InGaSeTe [P63mc], Cd substituting for In, 1 in 8
functional: DD-PBE0
remark: doubtful
net spin magnetic moment per cell: 0.500 μ_B
highest spin moment of any atom: 0.058 μ_B

rhombohedral tetrapotassium cadmium hexachloride (K₄CdCl₆) [R3̄c, rhombohedral], neutral lithium interstitial defect (Liᵢ), 44-atom cell
functional: DD-RSH-CAM
remark: doubtful
net spin magnetic moment per cell: 1 μ_B
highest spin moment of any atom: 0.137 μ_B

orthorhombic MnAl₂ intermetallic [Cmcm, orthorhombic]
functional: HSE03
net spin magnetic moment per cell: 34.85 μ_B
highest spin moment of any atom: 3.426 μ_B

Ruddlesden-Popper distrontium titanate, strontium-site gadolinium (Gd_Sr), 1 in 10
functional: PBEsol
remark: doubtful
net spin magnetic moment per cell: 6.875 μ_B
highest spin moment of any atom: 6.841 μ_B

orthorhombic CaMn₂NAs [Cmcm, orthorhombic], neutral native calcium interstitial (Caᵢ), 30-atom cell
functional: r2SCAN
net spin magnetic moment per cell: 0.001 μ_B
highest spin moment of any atom: 3.354 μ_B

zincblende beryllium monosulfide, beryllium-site ruthenium (Ru_Be), 1 in 27
functional: SCAN+rVV10
net spin magnetic moment per cell: 2 μ_B
highest spin moment of any atom: 1.272 μ_B

monoclinic Ba₇Sb₄O [C2/m, monoclinic], neutral barium vacancy (V_Ba) (site 4 of 4), 36-atom cell
functional: PBEsol
net spin magnetic moment per cell: 2 μ_B
highest spin moment of any atom: 0.198 μ_B

FeCuBi2O6 [R3], neutral Cu vacancy, 40-atom cell
functional: r²SCAN+rVV10
remark: not the ground state; doubtful
net spin magnetic moment per cell: 11 μ_B
highest spin moment of any atom: 3.655 μ_B

chalcopyrite silver indium disulfide, indium-site molybdenum (Mo_In), 1 in 8
functional: PBEsol+SOC
net spin magnetic moment per cell: 1.065 μ_B
highest spin moment of any atom: 0.763 μ_B
maximum absolute m_orb over all atomic sites: 0.009 μ_B

trigonal magnesium monoxide (MgO) [P3m1, trigonal], oxygen-site nitrogen (N_O) (site 4 of 6), 1 in 24
functional: PBEsol+D3(BJ)
net spin magnetic moment per cell: 1 μ_B
highest spin moment of any atom: 0.511 μ_B

WMo3Se4Te4, neutral Mo-on-Se antisite (site 3 of 4) in a sheet, 72-atom cell
functional: HSEsol
net spin magnetic moment per cell: 2 μ_B
highest spin moment of any atom: 2.083 μ_B

cubic indium digermanate, oxygen-site phosphorus (P_O) (2-fold site), 1 in 28
functional: r2SCAN
net spin magnetic moment per cell: 1 μ_B
highest spin moment of any atom: 0.287 μ_B

monoclinic lanthanum orthoniobate, niobium-site yttrium (Y_Nb), 1 in 4
functional: r²SCAN+D3(BJ)
net spin magnetic moment per cell: 2 μ_B
highest spin moment of any atom: 0.651 μ_B

rhombohedral lanthanum aluminum oxide, aluminum-site silver (Ag_Al), 1 in 8
functional: PBEsol
net spin magnetic moment per cell: 2 μ_B
highest spin moment of any atom: 0.782 μ_B

trigonal disodium sulfite (Na₂SO₃) [P3̄, trigonal], oxygen-site fluorine (F_O), 1 in 18
functional: LDA
net spin magnetic moment per cell: 1 μ_B
highest spin moment of any atom: 0.630 μ_B

monoclinic NaAgV₂O₄F₄ [P2/c, monoclinic], silver-site lead (Pb_Ag), 1 in 4
functional: PBEsol+U
net spin magnetic moment per cell: 1 μ_B
highest spin moment of any atom: 0.545 μ_B